DFT results

Task: estimate the r2SCAN result for ZnMn3Se4 (zinc manganese selenide) (space group Pmn21).
Answer: ΔHf -0.91 eV per atom

Task: estimate the RPBE result for Hf9S (hafnium sulfide) (space group P-6m2) (compare: mixture).
Answer: V_RPBE 22.26 A^3/atom and formation energy computed using the RPBE functional -0.261 eV per atom